Calculated properties

Within LDA on rescaled PBEsol geometries, the step edge parallel to [-12-10] between (10-10) terraces of elemental ruthenium (space group P63/mmc, No. 194) (single-height step modelled by the stepped (20-21) surface without reconstruction, terraces 8.5 Å across ending in two closely spaced planes, edge termination ranked second in stability by PBEsol, whose most undercoordinated atom is 6-coordinate Ru) (remark: such dipoles came out smaller than the few measured ones) is found to have a step dipole moment per period (positive if it lowers the work function) of 0.278 D.
The step edge parallel to [1-11] between (110) terraces of molybdenum (space group Im-3m, No. 229) (non-reconstructed (3 2 -1) vicinal slab, 1 ML step height, 6.4 Å terrace width) was studied in r2SCAN+rVV10 on rescaled PBEsol geometries (remark: such dipoles came out smaller than the few measured ones), where its step dipole moment per period (positive if it lowers the work function) equals 0.194 D.
The square-microfaceted, densely packed step (type A) on the (111) surface, terminated by N atoms, of titanium(III) nitride (space group Fm-3m, No. 225) (unreconstructed single-layer step, vicinal (112) surface, terrace width 6.9 Å, most stable edge termination in PBEsol at mid-range chemical potentials, lowest-coordinated atom 3-fold N, deficit of 0.33 N atoms per period relative to bulk plus terraces) was studied in r2SCAN+rVV10 on rescaled PBEsol geometries (remark: such dipoles came out smaller than the few measured ones), where its step dipole moment per period (positive if it lowers the work function) equals 1.071 D.
Within LDA on rescaled PBEsol geometries, the open step edge parallel to [11-2] between (111) terraces of aluminium (space group Fm-3m, No. 225) (non-reconstructed (354) vicinal slab, 1 ML step height, 11.4 Å terrace width) (remark: rough, as it depends on the slab's thickness; such dipoles came out smaller than the few measured ones) is found to have a step dipole moment per period (positive if it lowers the work function) of -0.108 D.
The step along [1-11] on the (110) surface of NiAl (space group Pm-3m) (unreconstructed, one layer high, from the vicinal (6 5 -1) surface with terraces 12.9 Å wide) was studied in RPBE on rescaled PBEsol geometries (remark: such dipoles came out smaller than the few measured ones), where its step dipole moment per period (positive if it lowers the work function) equals 0.179 D.
Within LDA on rescaled PBEsol geometries, the open step edge parallel to [11-2] between (111) terraces of elemental rhodium (space group Fm-3m, No. 225) (non-reconstructed (465) vicinal slab, 1 ML step height, 13.3 Å terrace width) (remark: such dipoles came out smaller than the few measured ones) is found to have a step dipole moment per period (positive if it lowers the work function) of 0.359 D.
The open step along [11-2] on the (111) surface of NiSi2 (fluorite structure, unreconstructed, terrace ending in a whole Si-Ni-Si layer, one layer high, from the vicinal (132) surface with terraces 7.6 Å wide, third lowest-energy edge termination in PBEsol at midway chemical potentials, whose least coordinated atom is Ni with 4 neighbours, with 1 fewer Si atom per period than the crystal and its terraces would have) was studied in r2SCAN+rVV10 on rescaled PBEsol geometries (remark: rough, as it depends on the slab's thickness; such dipoles came out smaller than the few measured ones), where its step dipole moment per period (positive if it lowers the work function) equals 0.036 D.
The close-packed B-type step (triangular microfacet) on the (111) surface of scandium trialuminide (L12 structure, unreconstructed, one layer high, from the vicinal (332) surface with terraces 13.3 Å wide, lowest-energy edge termination in PBEsol at midway chemical potentials, whose least coordinated atom is Al with 7 neighbours, with 0.33 fewer Sc atoms per period than the crystal and its terraces would have) was studied in r2SCAN+rVV10 on rescaled PBEsol geometries (remark: such dipoles came out smaller than the few measured ones), where its step dipole moment per period (positive if it lowers the work function) equals 0.322 D.
Within r2SCAN+rVV10 on rescaled PBEsol geometries, the open step edge parallel to [11-2] between (111) terraces of copper (space group Fm-3m, No. 225) (non-reconstructed (354) vicinal slab, 1 ML step height, 10.1 Å terrace width) (remark: such dipoles came out smaller than the few measured ones) is found to have a step dipole moment per period (positive if it lowers the work function) of 0.296 D.
Within LDA on rescaled PBEsol geometries, the step edge parallel to [1-11] between (110) terraces of columbium (space group Im-3m, No. 229) (non-reconstructed (6 5 -1) vicinal slab, 1 ML step height, 14.8 Å terrace width) (remark: such dipoles came out smaller than the few measured ones) is found to have a step dipole moment per period (positive if it lowers the work function) of 0.255 D.
The step edge parallel to [1-11] between (110) terraces of moly disilicide (C11b structure, unreconstructed, one layer high, from the vicinal (4 3 -1) surface with terraces 13.7 Å wide, lowest-energy edge termination in PBEsol at midway chemical potentials, whose least coordinated atom is Si with 5 neighbours, stoichiometric) was studied in RPBE on rescaled PBEsol geometries (remark: such dipoles came out smaller than the few measured ones), where its step dipole moment per period (positive if it lowers the work function) equals -0.184 D.
The step along [001] on the (110) surface of W (space group Im-3m) (unreconstructed, one layer high, from the vicinal (320) surface with terraces 11.2 Å wide) was studied in DFT-PBEsol (remark: such dipoles came out smaller than the few measured ones), where its step dipole moment per period (positive if it lowers the work function) equals 0.292 D.
The A step (close-packed, with a square microfacet) on the (111) surface of CoSi2 (fluorite structure, unreconstructed, terrace ending in a whole Si-Co-Si layer, one layer high, from the vicinal (112) surface with terraces 8.7 Å wide, second lowest-energy edge termination in PBEsol at midway chemical potentials, whose least coordinated atom is Si with 5 neighbours, stoichiometric) was studied in RPBE on rescaled PBEsol geometries (remark: such dipoles came out smaller than the few measured ones), where its step dipole moment per period (positive if it lowers the work function) equals 0.255 D.
The close-packed A-step edge (square microfacet) on the (111) face of platinum (space group Fm-3m, No. 225) (non-reconstructed (557) vicinal slab, 1 ML step height, 13.6 Å terrace width) was studied in LDA on rescaled PBEsol geometries (remark: rough, as it depends on the slab's thickness; such dipoles came out smaller than the few measured ones), where its step dipole moment per period (positive if it lowers the work function) equals 0.071 D.
Within RPBE on rescaled PBEsol geometries, the open step along [1-100] on the (0001) surface of Co (space group P63/mmc) (unreconstructed, one layer high, from the vicinal (11-26) surface with terraces 3.7 Å wide, mean of two alternating steps) (remark: such dipoles came out smaller than the few measured ones) is found to have a step dipole moment per period (positive if it lowers the work function) of 0.305 D.
The close-packed A-step edge (square microfacet) on the (111) face of elemental lead (space group Fm-3m, No. 225) (non-reconstructed (223) vicinal slab, 1 ML step height, 14.1 Å terrace width) was studied in RPBE on rescaled PBEsol geometries (remark: rough, as it depends on the slab's thickness; such dipoles came out smaller than the few measured ones), where its step dipole moment per period (positive if it lowers the work function) equals -0.011 D.
Within r2SCAN+rVV10 on rescaled PBEsol geometries, the step along [1-10] on the (110) surface of WSi2 (C11b structure, unreconstructed, one layer high, from the vicinal (2 2 -1) surface with terraces 15.6 Å wide, lowest-energy edge termination in PBEsol at midway chemical potentials, whose least coordinated atom is Si with 5 neighbours, with 1 more Si atom per period than the crystal and its terraces would have) (remark: rough, as it depends on the slab's thickness; such dipoles came out smaller than the few measured ones) is found to have a step dipole moment per period (positive if it lowers the work function) of -0.107 D.
Within r2SCAN+rVV10 on rescaled PBEsol geometries, the step along [011] on the Al-ended (100) surface of RuAl (space group Pm-3m) (unreconstructed, one layer high, from the vicinal (3 -1 1) surface with terraces 6.3 Å wide, lowest-energy edge termination in PBEsol at midway chemical potentials, whose least coordinated atom is Al with 6 neighbours, stoichiometric) (remark: such dipoles came out smaller than the few measured ones) is found to have a step dipole moment per period (positive if it lowers the work function) of -0.746 D.
Within r2SCAN+rVV10 on rescaled PBEsol geometries, the step edge parallel to [011] between (100) terraces of iridium (space group Fm-3m, No. 225) (non-reconstructed (3 -1 1) vicinal slab, 1 ML step height, 4.1 Å terrace width) (remark: such dipoles came out smaller than the few measured ones) is found to have a step dipole moment per period (positive if it lowers the work function) of 0.109 D.